The reaction O-H* + HfCp2Me2 → O-Hf(C5H5)2Me* + CH4 (HfCp2Me2 = bis(cyclopentadienyl)dimethylhafnium) at a full inhibitor layer of bis(dimethylamino)dimethylsilane (bound by SiMe2(NMe2)2 + H* → SiC4H12N* + C2H7N; 2.1 per nm²) on amorphous SiO2 film surface with an areal OH density of 4.1/nm² (10 Pa gas pressure, 1.45 nm² cell) was studied in transition-state theory on ωB97M-V//r2SCAN+rVV10 (remark: not checked against measurements; one patch of a glass that a learned potential made; the slab has a lower form; with estimated vibrations), where its activation energy for reaction out of the adsorbed state from the Arrhenius equation at 250 °C equals 1.44 eV, its log k (base 10, k in s⁻¹) for the surface reaction from the adsorbed state at 250 °C equals -2.4, its common logarithm of the rate coefficient for the reverse process (per second) at 250 °C equals -7.9 and its log10 of the reaction probability at 250 °C equals -12.0.
Within r2SCAN+rVV10, an In atom (in C6H15InN; bonded to 2 C and N, and to O of the surface) of reacted (3-dimethylaminopropyl)dimethylindium (split into C6H15InN (on O) and CH3 (on In)) on bare a-InGaZnO4 surface (coverage 0.86 × 10¹⁴ cm⁻²) (remark: one small patch, and a learned potential made the glass; other products may be lower) is found to have a shortest In-C bond distance of 2.15 angstrom, a longest In–C bond of 2.18 angstrom, a bond distance R(In–N) of 2.32 angstrom, an adsorbate–surface In–O bond length of 2.15 angstrom and a vertical position with respect to the top non-H surface atom prior to adsorption of 1.0 angstrom.
the gas-phase reaction SnMe3(NEt2) → SnMe3(NHEt) + C2H4 was studied in ωB97M-V//PBE0-D3(BJ) (remark: not checked against measurements), where its enthalpy of reaction at 298 K equals 77.0 kJ mol⁻¹, its reaction free energy at 298 K and 1 bar equals 25 kJ mol⁻¹, its reaction free energy at 500 K and 1 bar equals -11 kJ mol⁻¹ and its reaction free energy at 700 K and 1 bar equals -47 kJ mol⁻¹.
Within optB88-vdW//rev-vdW-DF2, the reaction RuCp2(g) + 10 HCOOH(g) → Ru(s) + 20 CO(g) + 15 H2(g) (remark: this method missed its lab check, putting depositions too far uphill) is found to have a reaction energy (electronic) of 21.60 eV, a thermodynamic driving force as ΔG of reaction at 200 °C, each gas at 1 bar of 1.56 eV, a thermodynamic driving force as ΔG of reaction at 300 °C, each gas at 1 bar of -1.80 eV and a thermodynamic driving force as ΔG of reaction at 400 °C, each gas at 1 bar of -5.17 eV.
Within r2SCAN+rVV10, the reaction GeCl2(g) → GeCl2* (addition to dangling bonds; the Ge atom bridges the two sites) at the two atoms of one dimer (bare Ge and bare Ge) on otherwise chlorine-covered silicon (001)-(2×1) surface (2.36 nm² surface cell) is found to have a newly formed Ge–Ge bond length in the product (shorter of two) of 2.46 angstrom and a maximum length of the two newly formed Ge-Ge bonds in the product state of 2.46 angstrom.
The reaction N-H* + Ru(C6H6)(chd) → N-Ru(C6H6)(chd·H)* (Ru(C6H6)(chd) = (benzene)(1,3-cyclohexadiene)ruthenium) at a full inhibitor layer of acetylacetone (enol) (bound by Hacac + NH2* → C5H7O2* + NH3; 3.4 per nm²) on a-Si3N4 with an areal density of 4.3 per nm² for NH2 and 4.3 per nm² for NH (1.16 nm² supercell) was studied in r2SCAN+rVV10 (remark: not checked against measurements; from a constrained structure, not a true saddle; its edge-sharing tetrahedra may be unusually reactive; one patch of a glass that a learned potential made; the slab has a lower form), where its ΔE‡ relative to the separated reactants equals 5.50 eV, its surface reaction barrier starting from the adsorbed state equals 6.12 eV and its inhibitor-induced shift in transition-state energy (inhibited minus uninhibited surface, each at its best site) equals 4.57 eV.
Within r2SCAN ΔSCF on r2SCAN+rVV10 geometries, a C atom (in C3H6O2; bonded to 2 O and C, and to Si of the surface) of reacted EtCOOH (inserted into a surface Si-Si bond) on Si(100)-(2×1), with one OH and one H on each dimer, and every OH on the same side of the row (coverage 0.85 per nm²) (remark: other products may be lower) is found to have a C 1s core-electron binding energy (CEBE) from the adsorbate-free substrate's vacuum level on a scale anchored to one measured line of 291.71 eV.
An In atom (bonded to 5 O; 2.23 Å from the defect) at an O vacancy (charge +2; the missing O was bonded to 4 In; nearest metals In at 2.2 Å, In at 2.4 Å, In at 2.4 Å, In at 2.7 Å and In at 4.0 Å) in In2O3 with an amorphous structure was studied in r²SCAN (remark: not checked against measurements; a learned potential made the glass; without the cell's charged background, about 0.2 eV higher per unit of positive charge; with the core hole its sign may differ), where its initial-state In 1s core-level shift (CLS) from the mean In binding energy in the defect-free film equals 0.10 eV and its In 1s BE shift (initial state only, same atom, defective minus pristine) equals -0.04 eV.
A substitutional Rh impurity at the Hf site in monoclinic HfO2 (space group No. 14) (most favourable atomic arrangement for each defect charge) was studied in r²SCAN (remark: not checked against measurements), where its transition level ε(0/−) measured from the VBM equals 1.31 eV, its rate of change with pressure of ET − EV for the (0/-1) level equals 12 meV/GPa and its pressure derivative of the (0/-1) level depth below the conduction-band minimum equals -6 meV/GPa.
POF3(ads) → PF3(ads) + O(ads) on the Mo(110) surface was studied in r2SCAN+rVV10//rev-vdW-DF2 (remark: not checked against measurements), where its surface reaction energy ΔE, each adsorbate in its own cell equals -1.25 eV.
Within HISS, substitutional Cu in Ge (total magnetization (μB): 2 for q = -1, 1 for q = -2) (remark: the spin is unsure; such values missed their lab check) is found to have a FWHM at 0 K of the luminescence from electron capture by a centre of charge -1 of 0.09 eV and a spectral width of the emission at T = 0 K (h⁺ capture, initial q = -2) of 0.04 eV.
Within LDA on rescaled PBEsol geometries, a surface step running in the [011] direction on the (100) facet with aluminum termination of AlNi (space group No. 221) (unreconstructed, one layer high, from the vicinal (6 -1 1) surface with terraces 12.2 Å wide, second lowest-energy edge termination in PBEsol at midway chemical potentials, whose least coordinated atom is Al with 6 neighbours, stoichiometric) (remark: the same calculation in r2SCAN+rVV10 missed its lab check) is found to have a step formation energy E_step per unit cell along the step of 408 meV and a step line energy of 101.7 meV/Å.
Within r2SCAN+rVV10, a free-standing (011) film of 8 cation layers cut from polar orthorhombic (Pca21) Hf0.5Zr0.5O2 (polar axis c, Hf and Zr in alternate planes, with 1 × (F⁻ added on the positive face and O replaced by F on the negative face) per 37 Å² cell) (remark: not checked against measurements; the k-mesh can miss a band edge) is found to have an ionization potential E_vac − E_VBM at the positively polarized surface of 8.28 eV, an ionization potential of the negatively polarized surface of 6.25 eV, an EA (positive polar face) of 4.16 eV, an EA (negative polar face) of 2.12 eV and a computed E_gap (counting any surface states) of 4.1 eV.
Within r²SCAN, an O atom (bonded to 2 In and 2 Zn; 2.93 Å from the defect) at interstitial H (charge -1; as H on metal; nearest metals In at 1.8 Å, Ga at 2.6 Å, Zn at 2.7 Å, Zn at 2.7 Å and In at 2.7 Å) in In-Ga-Zn oxide (amorphous, 2:1:1 metal atomic ratio) (remark: such values missed their lab check; a learned potential made the glass; usually not the lowest form at this charge; includes a lasting rearrangement of the glass) is found to have a ¹⁷O quadrupolar coupling constant C_Q of 1.21 MHz and an electric-field-gradient (EFG) asymmetry η of 0.56.
Within r2SCAN+rVV10 on rescaled r2SCAN geometries, F bound to the N vacancy in NTi2 (space group No. 136) (nearest neighbors of F: 6 Ti) (remark: not checked against measurements) is found to have a ZPE-uncorrected E_bind(F_i–vacancy) with attraction taken as positive of 0.74 eV and a F–vacancy binding energy (relative to interstitial F, positive for attraction, with r2SCAN ZPE correction) of 0.73 eV.
Within optB88-vdW//rev-vdW-DF2, an adlayer of Cp on Si-terminated C49-TiSi2(021) (axes a < c < b) (surface cell area 1.9 nm²) (remark: not checked against measurements) is found to have an adsorbate formation energy averaged over the layer, 3.7 nm⁻², with chemical potentials set by CH4(g) and H2(g) of 5.43 eV, an adsorbate formation energy averaged over the layer, 4.2 nm⁻², with chemical potentials set by CH4(g) and H2(g) of 5.51 eV, an adsorbate formation energy averaged over the layer, 4.7 nm⁻², with chemical potentials set by CH4(g) and H2(g) of 5.71 eV and an adsorbate formation energy averaged over the layer, 5.3 nm⁻², with chemical potentials set by CH4(g) and H2(g) of 5.89 eV.